Calculated properties

Task: estimate the DFT (PBEsol) result for ordered Hf0.25Zr0.75O2 (I-42m, no. 121).
Answer: energy relative to the P-4m2 order -0.145 meV/atom

Q: What does DFT (PBE) give for ordered AlP0.5As0.5 (R3m, no. 160) (remark: doubtful: it includes the strain energy of another functional's geometry)?
A: The energy relative to the P-4m2 order is 1.769 meV/atom.

Task: estimate the DFT (r2SCAN) result for BGaP2 (P-4m2, no. 115) (Pmm2 order with 67% unlike pairs) (remark: doubtful: it includes the strain energy of another functional's geometry).
Answer: energy relative to the P-4m2 order 15.45 meV/atom

Q: What does GFN1-xTB (tight binding) give for ordered Al0.5Ga0.5As (Ima2, no. 46)?
A: The energy relative to the P-4m2 order is 2.502 meV/atom.

Task: estimate the SCAN result for Ga2NP (P-4m2, no. 115) (P222 order) (remark: doubtful: it includes the strain energy of another functional's geometry).
Answer: energy relative to the P-4m2 order -0.064 meV/atom

Q: What does PBE+D3 give for ordered Ga0.5In0.5Sb (Ima2, no. 46)?
A: The energy relative to the P-4m2 order is 3.001 meV/atom.

Q: What does DFT (PBEsol) give for ordered In0.5Sc0.5N (R3m, no. 160)?
A: The energy relative to the P-4m2 order is -3.593 meV/atom.

Q: What does DFT (PBE) give for ordered Ga0.5Al0.5Sb (R3m, no. 160)?
A: The energy relative to the P-4m2 order is -0.802 meV/atom.

Task: estimate the DFT (PBEsol) result for O8Si3Ti (I-42d, no. 122) (I212121 order).
Answer: energy relative to the P-4m2 order -12.74 meV/atom

Q: What does DFT (PBEsol) give for ordered Hf0.5Zr0.5O2 (C2, no. 5)?
A: The energy relative to the P-4m2 order is -0.459 meV/atom.

Task: estimate the DFT (PBE) result for ordered GaP0.5As0.5 (F-43m, no. 216).
Answer: energy relative to the P-4m2 order 1.748 meV/atom

Task: estimate the optB88-vdW result for Ge2PbSi (Ima2, no. 46) (C2 order) (remark: doubtful: it includes the strain energy of another functional's geometry).
Answer: energy relative to the P-4m2 order 9.660 meV/atom

Q: What does DFT (PBEsol) give for Hg4S3Te (I-42m) (Fmm2 order)?
A: The energy relative to the P-4m2 order is -1.525 meV/atom.

Q: What does TPSS give for ordered Hf0.75Zr0.25O2 (C2/c, no. 15) (remark: doubtful: it includes the strain energy of another functional's geometry)?
A: The energy relative to the P-4m2 order is 0.462 meV/atom.

Q: What does DFT (PBEsol) give for RbYCdN2 (Pm)?
A: The energy relative to the P-4m2 order is 67.18 meV/atom.

Q: What does WC give for Mg2SSe (R3m) (remark: doubtful: it includes the strain energy of another functional's geometry)?
A: The energy relative to the P-4m2 order is 1.783 meV/atom.

Q: What does r2SCAN+D3(BJ) give for ordered AlAs0.5Sb0.5 (F-43m, no. 216) (remark: doubtful: it includes the strain energy of another functional's geometry)?
A: The energy relative to the P-4m2 order is 7.964 meV/atom.

Q: What does r2SCAN+rVV10 give for ordered Hg0.5Cd0.5Te (Ima2, no. 46) (remark: doubtful: it includes the strain energy of another functional's geometry)?
A: The energy relative to the P-4m2 order is -0.566 meV/atom.

Q: What does DFT (r2SCAN) give for Rb3K3Ag2O2 (Pmmm) (remark: doubtful: it includes the strain energy of another functional's geometry)?
A: The energy relative to the P-4m2 order is -2.154 meV/atom.

Task: estimate the MACE-MPA-0 (machine-learned potential) result for ordered Cd0.5Zn0.5S (F-43m, no. 216).
Answer: energy relative to the P-4m2 order 15.35 meV/atom

Q: What does GFN1-xTB (tight binding) give for ordered Al0.5Ga0.5P (F-43m, no. 216)?
A: The energy relative to the P-4m2 order is 3.869 meV/atom.

Task: estimate the MACE-MPA-0 (machine-learned potential) result for MgZnO2 (Ima2).
Answer: energy relative to the P-4m2 order 1.850 meV/atom

Task: estimate the PBE+D3 result for Zn2SSe (F-43m) (remark: doubtful: it includes the strain energy of another functional's geometry).
Answer: energy relative to the P-4m2 order 3.032 meV/atom

Q: What does revPBE give for CuO2Zn (Ima2, no. 46) (remark: doubtful)?
A: The energy relative to the P-4m2 order is -4.986 meV/atom.

Q: What does DFT (PBE) give for ordered In0.5Al0.5Sb (R3m, no. 160)?
A: The energy relative to the P-4m2 order is 7.852 meV/atom.

Q: What does PET-OMat-S (machine-learned potential) give for ordered Sn0.25Ge0.75 (I-42d, no. 122)?
A: The energy relative to the P-4m2 order is -14.99 meV/atom.

Q: What does PBEsol0 give for ordered CsSnCl1.5Br1.5 (P4mm, no. 99) (remark: doubtful: it includes the strain energy of another functional's geometry)?
A: The energy relative to the P-4m2 order is -2.130 meV/atom.

Task: estimate the DFT (LDA) result for CuPt-ordered InAlP2 (R3m) (remark: doubtful: it includes the strain energy of another functional's geometry).
Answer: energy relative to the P-4m2 order 13.56 meV/atom

Task: estimate the revTPSS result for ordered InP0.25As0.75 (I-42m, no. 121) (remark: doubtful: it includes the strain energy of another functional's geometry).
Answer: energy relative to the P-4m2 order -0.756 meV/atom

Q: What does DFT (PBEsol) give for GaAlN2 (Ima2) (remark: doubtful: it includes the strain energy of another functional's geometry)?
A: The energy relative to the P-4m2 order is 1.679 meV/atom.